compound; space group; method; net magnetic moment μ [μ_B/atom]
Tl3GaTe4; I-42m, no. 121; r2SCAN+rVV10; 0.0
Co5Ni; P-3m1; r²SCAN; 1.7
Ba2MnTcO6; P63mc, no. 186; r²SCAN; 0.0
TlSrF3; R3c, no. 161; r2SCAN+rVV10; 0.0
LiCo2O4; P2/c, no. 13; r2SCAN+U; 0.0
Ce2TiB5; Pmma; GGA-PBE; 0.0
CaNi2(BO3)2; Pnnm, no. 58; r2SCAN+U; 0.0
ThNiP; I41md, no. 109; BEEF-vdW; 0.0
Ba3WO6; R-3, no. 148; r²SCAN; 0.0
UNiGa3; I4mm, no. 107; r²SCAN; 0.0
RbCo2F7; P4/mbm, no. 127; r²SCAN; 0.0
Cs2GeI4Br2; Imm2, no. 44; r²SCAN; 0.0